First-principles data

We ran PBEsol with the coupling to phonons on GaTa7 [Im-3m] and found that its γ is 31.71 mJ/(mol K²).
When CaF2-type Ga2Pt is calculated with PBEsol, the net magnetic moment μ is 0.00 μ_B/atom.
When Li2MgSiO4 [P21/c] is calculated with r²SCAN, the theoretical smallest valence-to-conduction band separation at the same k-point is 5.58 eV.
When Ga3O6Sc [R3] is calculated with r²SCAN, the largest principal effective mass of holes is 3.39 m₀, the energy separation to the next band at the valence band maximum is 0.20 eV, the minimum energy separation to the next conduction band for states near the CBM is 1.77 eV, the smallest separation ΔE_min to the next band for near-edge hole states is 0.03 eV, the magnitude of the exchange splitting of the conduction band edge is 0.00 eV and the abs(Ev↑ − Ev↓) is 0.00 eV.